First-principles data

According to DFT-HSE06, Ca7La16Sn8GeO48 [R3] has a formation enthalpy of -2.8 eV per atom.
At the r²SCAN+U level, trigonal CsO8S2Tl [P-3] (spin-unpolarized) shows a formation enthalpy of -1.6 eV per atom.
At the DFT-r2SCAN level, Mn3GaN [Pm-3m] shows a formation enthalpy of -0.4 eV per atom.